Simulation summary

Compound  Symmetry  Theory  Remark  Total magnetic moment per atom [Bohr magnetons per atom]
intermetallic Rh$_{3}$Ir  Pnnm  PBE  -  0.00
SmCoO$_{3}$ (samarium cobaltite)  Pnma  r2SCAN  4f moments left out  0.00
intermetallic CsPt  P6$_{3}$/mmc  PBE  -  0.00
strontium thorium antimonide (SrThSb)  I4/mmm  r2SCAN+rVV10  -  0.00
SrCdP$_{2}$O$_{7}$  P2$_{1}$/c  r2SCAN  -  0.00
strontium nickel gallium oxide (Sr$_{5}$Ni$_{3}$Ga$_{2}$O$_{14}$)  C2  r2SCAN  -  0.00
PbZrSi$_{2}$O$_{8}$  C2/m  r2SCAN+rVV10  -  0.00
LaGeTe  I4/mmm  r2SCAN+rVV10  -  0.00